When polar orthorhombic (Pca21) ZrO₂ with La on 3.12% of the cation sites and V on 3.12% of the cation sites (zero stress, one Zr₃₀LaVO₆₄ special quasirandom structure (SQS)) is calculated with r²SCAN+rVV10, the mean Born effective charge on La atoms is 4.38 e, the mean Born effective charge on Zr atoms is 5.40 e, the mean Born effective charge on V atoms is 5.64 e and the mean Born effective charge on O atoms is -2.69 e.